We ran r2SCAN with half a core hole on an O atom (neighbours Zn at 1.94 Å (which has 4 O), Zn at 1.96 Å (4 O), Zn at 1.97 Å (4 O), Zn at 1.99 Å (4 O)) in a-Ga-Zn-O (cation ratio Ga:Zn = 1:5) (sample 7, generated by quenching, no defect introduced, smeared by 1 eV, energy axis anchored to the peak position measured for ZnO) (remark: such values missed their lab check; a learned potential made the glass) and found that its O K-edge onset energy (σ = 0.25 Mb) is 532.34 eV, its centroid energy of the O K-edge absorption spectrum between 528 and 548 eV is 538.90 eV, its E_peak (O K-edge XAS, peak 1 of 3) is 535.8 eV, its energy of the 2nd of 3 peaks in the O K-edge XANES is 538.3 eV and its O K-edge XAS peak energy E_peak (3rd of 3) is 543.2 eV.
When a hydroxyl's O at interstitial H (charge +1) in amorphous In-Ga-Zn oxide (In:Ga:Zn = 2:2:1) is calculated with LAK with a full core hole on r2SCAN geometries (remark: such values missed their lab check; a learned potential made the glass; some sites include a lasting rearrangement of the glass), the onset energy E_onset of the O K absorption edge at 0.25 Mb (average of 33 site values, 1 eV broadening, calibrated against the measured ZnO peak) is 533.59 eV, the O K-edge onset (σ = 0.25 Mb, 1 eV broadening, calibrated to expt. ZnO peak, min. of 33 sites) is 532.58 eV, the highest O K-edge XAS onset energy among 33 sites (at a cross section of 0.25 Mb, broadened by 1 eV, aligned to the experimental ZnO peak) is 534.56 eV, the SD (1σ) of the O K-edge XANES onset energy over 33 sites is 0.48 eV and the 3-site average of the K-shell photoabsorption threshold Eth of O in 2-fold Ga coordination (0.25 Mb crossing, 1 eV smearing, calibrated to the experimental ZnO peak position) is 534.16 eV.
When an O atom (neighbours Ga at 1.85 Å (which has 4 O), Ga at 1.92 Å (4 O), Zn at 1.96 Å (4 O); 2.76 Å from the defect) at an O vacancy (charge 0; the missing O was bonded to 2 Ga and 1 Zn; nearest metals Zn at 1.5 Å, Ga at 1.9 Å, Ga at 2.4 Å, Zn at 3.2 Å and Zn at 3.4 Å) in a-Ga-Zn-O (cation ratio Ga:Zn = 1:2) (1 eV broadening, energies calibrated against the measured ZnO peak) is calculated with r2SCAN with half a core hole (remark: such values missed their lab check; a learned potential made the glass), the O K-edge onset energy (σ = 0.25 Mb) is 532.31 eV, the centroid energy of the O K-edge absorption spectrum between 528 and 548 eV is 538.96 eV, the E_peak (O K-edge XAS, peak 1 of 3) is 534.5 eV, the energy of the 2nd of 3 peaks in the O K-edge XANES is 538.5 eV and the O K-edge XAS peak energy E_peak (3rd of 3) is 541.8 eV.
We ran r2SCAN with half a core hole on an O atom (neighbours Ga at 1.81 Å (which has 4 O), Zn at 1.91 Å (4 O), Zn at 1.96 Å (4 O); 2.28 Å from the defect) at an O vacancy (charge +2; the missing O was bonded to 2 Ga and 1 Zn; nearest metals Ga at 2.0 Å, Ga at 2.1 Å, Zn at 2.1 Å, Ga at 2.2 Å and Ga at 3.2 Å) in amorphous Ga-Zn oxide (Ga:Zn = 1:1) (1 eV broadening, energy scale calibrated to ZnO's measured peak) (remark: such values missed their lab check; a learned potential made the glass; includes a lasting rearrangement of the glass) and found that its O K-edge onset energy (σ = 0.25 Mb) is 531.97 eV, its centroid energy of the O K-edge absorption spectrum between 528 and 548 eV is 539.03 eV, its E_peak (O K-edge XAS, peak 1 of 3) is 536.3 eV, its energy of the 2nd of 3 peaks in the O K-edge XANES is 542.3 eV and its O K-edge XAS peak energy E_peak (3rd of 3) is 547.0 eV.